We ran scalar-relativistic Hartree-Fock on the isolated neutral O–Zn diatomic system (lowest-lying state found, classical elastic scattering, repulsive part of the interaction, vs. relative kinetic energy) (remark: not checked against measurements) and found that its MTCS at 100 eV is 2.27 Å², its MTCS at 300 eV is 1.27 Å², its MTCS at 1000 eV is 0.617 Å² and its MTCS at 3000 eV is 0.279 Å².

We ran transition-state theory on rev-vdW-DF2//r2SCAN+rVV10 on the reaction BuNH2 → C4H10N* + H* (by C-H scission; BuNH2 = butylamine) on bare Mo(110) surface (supercell area 1.12 nm², p_gas = 10 Pa) (remark: this method missed its lab check on sticking probabilities; assumes that the H is carried off) and found that its log₁₀ of the net reaction rate per surface site (s⁻¹) at 150 °C, side reactions ignored is 4.5, its log₁₀ of the net reaction rate per surface site (s⁻¹) at 250 °C, side reactions ignored is 4.4, its log₁₀ of the net reaction rate per surface site (s⁻¹) at 350 °C, side reactions ignored is 4.4 and its log₁₀ of the net reaction rate per surface site (s⁻¹) at 450 °C, side reactions ignored is 4.3.